When a metal-ferroelectric-metal stack of (111)-oriented Pca2_1 HfO2 and Pd(111) electrodes at zero bias (6 cation layers thick, fcc Pd strained to match the film, abrupt interfaces, single domain, polarization referenced to cubic fluorite) is calculated with PBEsol with a finer k-mesh on r2SCAN+rVV10 geometries (remark: the same calculation in HSE06 missed its lab check), the electron Schottky barrier height with polarization pointing away from the interface is 2.36 eV, the E_C − E_F at the interface that the polarisation points towards is 2.21 eV, the depth of the valence-band maximum below the electrode Fermi level (P away from the interface) is 1.99 eV and the hole barrier height for polarization directed toward the interface is 2.15 eV. When a ferroelectric o-phase (Pca21) Hf0.5Zr0.5O2 (001) layer between two grounded W (110) contacts (N = 8 cation planes, ordered solid solution, bcc W coherently strained to the film, abrupt single-domain slab, P measured from cubic Fm-3m fluorite, one monolayer of Pt in place of the top electrode's first plane, polarized away from the top interface) is calculated with HSE06 band edges on the r2SCAN+rVV10 line-up (remark: this method missed its lab check; an electrode reconstructed), the electron Schottky barrier height with polarization pointing away from the interface is 2.69 eV, the E_C − E_F at the interface that the polarisation points towards is 2.49 eV, the depth of the valence-band maximum below the electrode Fermi level (P away from the interface) is 3.06 eV and the hole barrier height for polarization directed toward the interface is 3.26 eV. We ran RPBE on r2SCAN+rVV10 geometries on a ferroelectric o-phase (Pca21) Hf0.5Zr0.5O2 (111) layer between two grounded Ru (0001) contacts (6 cation planes thick, ordered alloy, hcp Ru strained to fit the film, single domain, polarization counted from cubic fluorite, with Ga in place of all the outermost cations and 1/2 O removed for each outermost cation at its top interface, polarized toward the top interface) (remark: the same calculation in HSE06 missed its lab check; an interface reacted) and found that its electron Schottky barrier height with polarization pointing away from the interface is 1.66 eV, its E_C − E_F at the interface that the polarisation points towards is 2.46 eV, its depth of the valence-band maximum below the electrode Fermi level (P away from the interface) is 2.46 eV and its hole barrier height for polarization directed toward the interface is 1.67 eV. When a shorted capacitor of tetragonal (P4mm) PbZr0.5Ti0.5O3 (001) between Au(001) electrodes (16 cation planes thick, ending in (Zr,Ti)O2 below and PbO above, ordered alloy, fcc Au strained to fit the film, abrupt single-domain model, polarized away from the top interface) is calculated with LDA on r2SCAN+rVV10 geometries (remark: the same calculation in HSE06 missed its lab check; sensitive to the k-mesh), the electron Schottky barrier height with polarization pointing away from the interface is 2.02 eV, the E_C − E_F at the interface that the polarisation points towards is 0.49 eV, the depth of the valence-band maximum below the electrode Fermi level (P away from the interface) is 0.34 eV and the hole barrier height for polarization directed toward the interface is 1.87 eV. When a shorted capacitor of polar (Pca21) Hf0.5Zr0.5O2 (001) between O-ended IrO2(100) electrodes (10 cation planes thick, ordered alloy, rutile IrO2 strained to fit the film, abrupt single-domain model, polarization counted from cubic fluorite) is calculated with HSE06 band edges on the r2SCAN+rVV10 line-up (remark: this method missed its lab check; the film became distorted at an interface), the electron Schottky barrier height with polarization pointing away from the interface is 4.10 eV, the E_C − E_F at the interface that the polarisation points towards is 2.04 eV, the depth of the valence-band maximum below the electrode Fermi level (P away from the interface) is 1.64 eV and the hole barrier height for polarization directed toward the interface is 3.70 eV. When a ferroelectric o-phase (Pca21) ZrO2 (111) layer between two grounded Ru (0001) contacts (6 cation planes thick, hcp Ru strained to fit the film, abrupt single-domain model, polarization counted from cubic fluorite, with 1/2 H added for each outermost cation at its top interface, polarized toward the top interface) is calculated with PBEsol on r2SCAN+rVV10 geometries (remark: the same calculation in HSE06 missed its lab check), the electron Schottky barrier height with polarization pointing away from the interface is 1.38 eV, the E_C − E_F at the interface that the polarisation points towards is 1.46 eV, the depth of the valence-band maximum below the electrode Fermi level (P away from the interface) is 2.45 eV and the hole barrier height for polarization directed toward the interface is 2.37 eV. When a zero-bias junction of FE Hf0.5Zr0.5O2(001) (Pca2_1) with Ti-terminated TiN(111) on both sides (ordered-alloy film of 8 cation layers, rocksalt TiN strained to the film lattice, monodomain with sharp interfaces, P relative to cubic fluorite, 1/2 O added per outermost cation at the top interface, P directed away from the top electrode) is calculated with PBEsol with a finer k-mesh on r2SCAN+rVV10 geometries (remark: the same calculation in HSE06 missed its lab check; the film became distorted at an interface), the electron Schottky barrier height with polarization pointing away from the interface is 0.64 eV and the E_C − E_F at the interface that the polarisation points towards is 0.32 eV. We ran TASK on r2SCAN+rVV10 geometries on a short-circuited capacitor of wurtzite Al0.67Sc0.33N (0001) between a Mo(110) bottom electrode and a W(110) top electrode (8 cation planes thick, ordered alloy with zigzag chains of the rarer cation, bcc Mo and bcc W strained to fit the film, abrupt single-domain model, polarized toward the top interface) (remark: the same calculation in HSE06 missed its lab check) and found that its electron Schottky barrier height with polarization pointing away from the interface is 1.43 eV, its E_C − E_F at the interface that the polarisation points towards is 1.88 eV, its depth of the valence-band maximum below the electrode Fermi level (P away from the interface) is 2.57 eV and its hole barrier height for polarization directed toward the interface is 2.12 eV. When a shorted parallel-plate capacitor made of (0001)-oriented WZ Ga0.67Sc0.33N and (111)-oriented, zirconium-terminated ZrN electrodes (8 cation layers thick, ordered alloy with zigzag minority-cation chains, rock-salt ZrN strained to match the film, single domain) is calculated with PBEsol with a finer k-mesh on r2SCAN+rVV10 geometries (remark: the same calculation in HSE06 missed its lab check; an interface reacted; carriers spilled into the film in r2SCAN+rVV10, so barriers and fields reflect a pinned band edge, not the interface), the electron Schottky barrier height with polarization pointing away from the interface is -0.02 eV, the E_C − E_F at the interface that the polarisation points towards is 1.09 eV, the depth of the valence-band maximum below the electrode Fermi level (P away from the interface) is 3.04 eV and the hole barrier height for polarization directed toward the interface is 1.94 eV. When (0001)-oriented wurtzite Al0.67Sc0.33N between shorted (110)-oriented molybdenum electrodes (8 cation planes thick, ordered alloy with zigzag chains of the rarer cation, bcc Mo strained to fit the film, abrupt single-domain model, with Ru in place of the metal of the electrode's first plane at its top interface, polarized away from the top interface) is calculated with RPBE on r2SCAN+rVV10 geometries (remark: the same calculation in HSE06 missed its lab check; an electrode reconstructed), the electron Schottky barrier height with polarization pointing away from the interface is 1.40 eV, the E_C − E_F at the interface that the polarisation points towards is 1.20 eV, the depth of the valence-band maximum below the electrode Fermi level (P away from the interface) is 1.52 eV and the hole barrier height for polarization directed toward the interface is 1.71 eV. When a shorted parallel-plate capacitor made of (0001)-oriented WZ Al0.67Sc0.33N and (111)-oriented, titanium-terminated TiN electrodes (8 cation planes thick, ordered alloy with zigzag chains of the rarer cation, rock-salt TiN strained to fit the film, single domain, with 1/3 O added for each outermost cation at its top interface, polarized toward the top interface) is calculated with TASK on r2SCAN+rVV10 geometries (remark: the same calculation in HSE06 missed its lab check; the electrode is strained by up to 5.6%), the electron Schottky barrier height with polarization pointing away from the interface is 0.90 eV, the E_C − E_F at the interface that the polarisation points towards is 1.92 eV, the depth of the valence-band maximum below the electrode Fermi level (P away from the interface) is 3.10 eV and the hole barrier height for polarization directed toward the interface is 2.09 eV. We ran PBEsol on r2SCAN+rVV10 geometries on a shorted parallel-plate capacitor made of (0001)-oriented WZ Al0.86Sc0.14N and (111)-oriented, niobium-terminated NbN electrodes (8 cation layers thick, ordered alloy with minority cations in zigzag chains, rock-salt NbN strained to match the film, abrupt interfaces, single domain) (remark: the same calculation in HSE06 missed its lab check) and found that its electron Schottky barrier height with polarization pointing away from the interface is 0.90 eV, its E_C − E_F at the interface that the polarisation points towards is 1.80 eV, its depth of the valence-band maximum below the electrode Fermi level (P away from the interface) is 2.56 eV and its hole barrier height for polarization directed toward the interface is 1.65 eV. When a shorted MIM structure with tantalum-terminated TaN(111) plates and a (100)-oriented P42/nmc Hf0.5Zr0.5O2 dielectric (8 cation planes thick, ordered alloy, clamped to the polar phase's lattice, pseudocubic indices, fourfold axis in the plane along the polar phase's long axis, rock-salt TaN strained to fit the film, abrupt single-domain model) is calculated with LDA on r2SCAN+rVV10 geometries (remark: the same calculation in HSE06 missed its lab check; some inner layers became distorted; an electrode reconstructed; rough, as the potential in the film isn't linear), the Φ_Bn averaged over both interfaces is 0.36 eV and the (Φ_p,top + Φ_p,bottom)/2 is 3.71 eV. When a shorted capacitor of wurtzite Al0.67Sc0.33N (0001) on Pt(111) and under Hf-ended HfN(111) (8 cation planes thick, ordered alloy with zigzag chains of the rarer cation, fcc Pt and rock-salt HfN strained to fit the film, abrupt single-domain model, polarized toward the top interface) is calculated with PBEsol with a finer k-mesh on r2SCAN+rVV10 geometries (remark: the same calculation in HSE06 missed its lab check; a band edge may be pinned at the Fermi level), the electron Schottky barrier height with polarization pointing away from the interface is 1.35 eV, the E_C − E_F at the interface that the polarisation points towards is 0.20 eV, the depth of the valence-band maximum below the electrode Fermi level (P away from the interface) is 1.14 eV and the hole barrier height for polarization directed toward the interface is 2.29 eV. When a zero-bias junction of FE Hf0.5Zr0.5O2(001) (Pca2_1) with O-terminated RuO2(100) on both sides (8 cation planes thick, ordered alloy, rutile RuO2 strained to fit the film, abrupt single-domain model, polarization counted from cubic fluorite, with 1/2 O removed and 1/2 F added for each outermost cation at its top interface, polarized toward the top interface) is calculated with LDA on r2SCAN+rVV10 geometries (remark: the same calculation in HSE06 missed its lab check; an electrode reconstructed), the electron Schottky barrier height with polarization pointing away from the interface is 3.07 eV, the E_C − E_F at the interface that the polarisation points towards is 1.82 eV, the depth of the valence-band maximum below the electrode Fermi level (P away from the interface) is 0.91 eV and the hole barrier height for polarization directed toward the interface is 2.16 eV. We ran LDA on r2SCAN+rVV10 geometries on a shorted capacitor of polar (Pca21) HfO2 (001) between W(110) electrodes (8 cation planes thick, bcc W strained to fit the film, abrupt single-domain model, polarization counted from cubic fluorite, with 1/2 O removed for each outermost cation at its top interface, polarized toward the top interface) (remark: the same calculation in HSE06 missed its lab check) and found that its electron Schottky barrier height with polarization pointing away from the interface is 1.40 eV, its E_C − E_F at the interface that the polarisation points towards is 1.18 eV, its depth of the valence-band maximum below the electrode Fermi level (P away from the interface) is 2.89 eV and its hole barrier height for polarization directed toward the interface is 3.11 eV. When a short-circuited metal-ferroelectric-metal capacitor of P4mm PbTiO3(001) with RuO2-terminated SrRuO3(001) as the metal (17 cation planes thick, ending in PbO, cubic perovskite SrRuO3 strained to fit the film, abrupt single-domain model, with La in place of all the outermost cations at its top interface, polarized away from the top interface, reached by spontaneous reversal from the opposite polarity) is calculated with LDA on r2SCAN+rVV10 geometries (remark: the same calculation in HSE06 missed its lab check; sensitive to spin; carriers spilled into the film in r2SCAN+rVV10, so barriers and fields reflect a pinned band edge, not the interface), the electron Schottky barrier height with polarization pointing away from the interface is 0.45 eV, the E_C − E_F at the interface that the polarisation points towards is -0.15 eV, the depth of the valence-band maximum below the electrode Fermi level (P away from the interface) is 1.16 eV and the hole barrier height for polarization directed toward the interface is 1.76 eV. When a shorted capacitor of polar (Pca21) Hf0.5Zr0.5O2 (111) between Ir(111) electrodes (6 cation planes thick, ordered alloy, fcc Ir strained to fit the film, abrupt single-domain model, polarization counted from cubic fluorite, with 1/2 O removed and 1/2 F added for each outermost cation at its top interface, polarized away from the top interface) is calculated with LDA on r2SCAN+rVV10 geometries (remark: the same calculation in HSE06 missed its lab check), the electron Schottky barrier height with polarization pointing away from the interface is 1.49 eV, the E_C − E_F at the interface that the polarisation points towards is 1.88 eV, the depth of the valence-band maximum below the electrode Fermi level (P away from the interface) is 2.46 eV and the hole barrier height for polarization directed toward the interface is 2.07 eV. When (0001)-oriented wurtzite Al0.67Sc0.33N between shorted (110)-oriented tungsten electrodes (8 cation planes thick, ordered alloy with zigzag chains of the rarer cation, bcc W strained to fit the film, abrupt single-domain model, with 1 N added for each outermost cation at its top interface, polarized away from the top interface) is calculated with HSE06 band edges on the r2SCAN+rVV10 line-up (remark: this method missed its lab check; an electrode reconstructed), the electron Schottky barrier height with polarization pointing away from the interface is 2.74 eV, the E_C − E_F at the interface that the polarisation points towards is 1.67 eV, the depth of the valence-band maximum below the electrode Fermi level (P away from the interface) is 1.18 eV and the hole barrier height for polarization directed toward the interface is 2.25 eV. When a WSi2/ZrO2/WSi2 capacitor (polar Pca2_1 (001) film, (110) electrodes, short-circuited) (8 cation planes thick, tetragonal WSi2 strained to fit the film, abrupt single-domain model, polarization counted from cubic fluorite) is calculated with LDA on r2SCAN+rVV10 geometries (remark: the same calculation in HSE06 missed its lab check; the electrode is strained by up to 7.2%), the electron Schottky barrier height with polarization pointing away from the interface is 0.95 eV, the E_C − E_F at the interface that the polarisation points towards is 1.95 eV and the hole barrier height for polarization directed toward the interface is 1.87 eV. We ran LDA on r2SCAN+rVV10 geometries on a NbN/Hf0.5Zr0.5O2/NbN capacitor (polar Pca2_1 (001) film, (110) electrodes, short-circuited) (NaCl-type NbN strained onto a cation-ordered film of 8 cation planes, sharp-interface monodomain model, polarization relative to the cubic CaF₂-type structure) (remark: the same calculation in HSE06 missed its lab check) and found that its E_C − E_F at the interface that the polarisation points towards is 0.24 eV. We ran spin-polarized r2SCAN+rVV10 on geometries relaxed without spin on a shorted capacitor of tetragonal (P4mm) BaTiO3 (001) on SrO-ended SrRuO3(001) and under Au(001) (17 cation planes with TiO2 terminal layers, cubic perovskite SrRuO3 plus fcc Au taking the film's in-plane lattice constant, abrupt single-domain, final polarization downward from spontaneous switching of the opposite starting polarity) (remark: the same calculation in HSE06 missed its lab check; sensitive to the k-mesh; a band edge is near the Fermi level in r2SCAN+rVV10, so carriers may spill into the film) and found that its electron Schottky barrier height with polarization pointing away from the interface is 0.15 eV, its E_C − E_F at the interface that the polarisation points towards is 0.12 eV, its depth of the valence-band maximum below the electrode Fermi level (P away from the interface) is 2.07 eV and its hole barrier height for polarization directed toward the interface is 2.11 eV. We ran self-consistent HSE06 on r2SCAN+rVV10 geometries on a shorted capacitor of tetragonal (P4mm) BaTiO3 (001) between Au(001) electrodes (17 cation planes thick, ending in BaO, fcc Au strained to fit the film, abrupt single-domain model) (remark: the same calculation in HSE06 missed its lab check; a hybrid is unreliable in the metal) and found that its electron Schottky barrier height with polarization pointing away from the interface is 1.97 eV, its E_C − E_F at the interface that the polarisation points towards is 1.30 eV, its depth of the valence-band maximum below the electrode Fermi level (P away from the interface) is 1.35 eV and its hole barrier height for polarization directed toward the interface is 2.02 eV. When (0001)-oriented wurtzite AlN between shorted (111)-oriented aluminum electrodes (12 cation layers thick, fcc Al strained to match the film, abrupt interfaces, single domain) is calculated with PBEsol with a finer k-mesh on r2SCAN+rVV10 geometries (remark: the same calculation in HSE06 missed its lab check; an electrode reconstructed), the electron Schottky barrier height with polarization pointing away from the interface is 1.81 eV, the E_C − E_F at the interface that the polarisation points towards is 1.92 eV, the depth of the valence-band maximum below the electrode Fermi level (P away from the interface) is 2.42 eV and the hole barrier height for polarization directed toward the interface is 2.30 eV. When a ferroelectric o-phase (Pca21) HfO2 (111) layer between two grounded Ru (0001) contacts (6 cation planes thick, hcp Ru strained to fit the film, abrupt single-domain model, polarization counted from cubic fluorite, with 1 O added for each outermost cation at its top interface, polarized toward the top interface) is calculated with TASK on r2SCAN+rVV10 geometries (remark: the same calculation in HSE06 missed its lab check), the electron Schottky barrier height with polarization pointing away from the interface is 2.66 eV, the E_C − E_F at the interface that the polarisation points towards is 3.67 eV, the depth of the valence-band maximum below the electrode Fermi level (P away from the interface) is 3.18 eV and the hole barrier height for polarization directed toward the interface is 2.16 eV. When a ferroelectric o-phase (Pca21) ZrO2 (001) layer between two grounded W (110) contacts (8 cation planes thick, bcc W strained to fit the film, abrupt single-domain model, polarization counted from cubic fluorite, with 1 O added for each outermost cation at its top interface, polarized toward the top interface) is calculated with HSE06 band edges on the r2SCAN+rVV10 line-up (remark: this method missed its lab check), the electron Schottky barrier height with polarization pointing away from the interface is 1.93 eV, the E_C − E_F at the interface that the polarisation points towards is 1.70 eV, the depth of the valence-band maximum below the electrode Fermi level (P away from the interface) is 3.62 eV and the hole barrier height for polarization directed toward the interface is 3.85 eV. When a shorted parallel-plate capacitor made of (0001)-oriented WZ Zn0.67Mg0.33O and (001)-oriented, iridium-terminated IrAl electrodes (8 cation layers, cation-ordered alloy with the minority species in zigzag chains, CsCl-structured IrAl strained into lattice match with the film, sharp-interface monodomain model) is calculated with RPBE on r2SCAN+rVV10 geometries (remark: the same calculation in HSE06 missed its lab check; the electrode is strained by up to 6.2%; a band edge is near the Fermi level in r2SCAN+rVV10, so carriers may spill into the film), the electron Schottky barrier height with polarization pointing away from the interface is -0.14 eV, the E_C − E_F at the interface that the polarisation points towards is 0.61 eV, the depth of the valence-band maximum below the electrode Fermi level (P away from the interface) is 1.97 eV and the hole barrier height for polarization directed toward the interface is 1.22 eV. When a short-circuited metal/ferroelectric/metal stack of wurtzite Al0.67Sc0.33N (0001) on Mo(110), topped by Al(111) (8 cation planes thick, ordered alloy with zigzag chains of the rarer cation, bcc Mo and fcc Al strained to fit the film, abrupt single-domain model, polarized toward the top interface) is calculated with HSE06 band edges on the r2SCAN+rVV10 line-up (remark: this method missed its lab check), the electron Schottky barrier height with polarization pointing away from the interface is 1.36 eV, the E_C − E_F at the interface that the polarisation points towards is 1.44 eV, the depth of the valence-band maximum below the electrode Fermi level (P away from the interface) is 2.86 eV and the hole barrier height for polarization directed toward the interface is 2.78 eV. When the IrAl(110)/wz-ZnO(0001)/IrAl(110) stack in short circuit (ferroelectric: 8 cation layers, single domain, electrodes: CsCl-type IrAl strained to the ferroelectric, interfaces: abrupt) is calculated with r2SCAN+rVV10 (remark: the same calculation in HSE06 missed its lab check; the electrode is strained by up to 6.5%; an electrode reconstructed; a band edge is near the Fermi level in r2SCAN+rVV10, so carriers may spill into the film), the electron Schottky barrier height with polarization pointing away from the interface is -0.55 eV, the E_C − E_F at the interface that the polarisation points towards is -0.16 eV, the depth of the valence-band maximum below the electrode Fermi level (P away from the interface) is 1.74 eV and the hole barrier height for polarization directed toward the interface is 1.35 eV. We ran r2SCAN+rVV10 on a shorted parallel-plate capacitor made of (0001)-oriented WZ Ga0.67Sc0.33N and (001)-oriented, iridium-terminated IrAl electrodes (8 cation layers, cation-ordered alloy with the minority species in zigzag chains, CsCl-structured IrAl strained into lattice match with the film, sharp-interface monodomain model) (remark: the same calculation in HSE06 missed its lab check) and found that its electron Schottky barrier height with polarization pointing away from the interface is 2.10 eV, its E_C − E_F at the interface that the polarisation points towards is 1.91 eV, its depth of the valence-band maximum below the electrode Fermi level (P away from the interface) is 1.38 eV and its hole barrier height for polarization directed toward the interface is 1.57 eV. When a shorted capacitor of tetragonal (P4mm) PbZr0.5Ti0.5O3 (001) between Pd(001) electrodes (17 cation planes thick, ending in (Zr,Ti)O2, ordered alloy, fcc Pd strained to fit the film, abrupt single-domain model) is calculated with r2SCAN+rVV10 (remark: the same calculation in HSE06 missed its lab check; sensitive to spin), the electron Schottky barrier height with polarization pointing away from the interface is 1.73 eV, the E_C − E_F at the interface that the polarisation points towards is 0.55 eV, the depth of the valence-band maximum below the electrode Fermi level (P away from the interface) is 1.09 eV and the hole barrier height for polarization directed toward the interface is 2.27 eV. We ran PBEsol with a finer k-mesh on r2SCAN+rVV10 geometries on a CoSi2/Hf0.5Zr0.5O2/CoSi2 capacitor (polar Pca2_1 (001) film, (110) electrodes, short-circuited) (monodomain ordered-alloy film 8 cation layers thick, fluorite-type CoSi2 strained into registry with it, atomically sharp interfaces, cubic fluorite taken as zero polarization) (remark: the same calculation in HSE06 missed its lab check) and found that its E_C − E_F at the interface that the polarisation points towards is 1.70 eV.